crystal  system  theory  remark  number of Bader electrons that the electrode gains from the defect  Bader charge of the N atom [e]
N on the O site of o-Hf₀.₅Zr₀.₅O₂ sandwiched between TiN(111) electrodes having 5.6 more O per nm²  1.3 Å from the outermost electrode layer at interface 2, site with 3 Ti + 1 Zr nearest neighbours, areal density 6.3×10¹³ cm⁻²  hybrid DFT (HSE06)  one site in one model; run without spin  -0.35  -1.77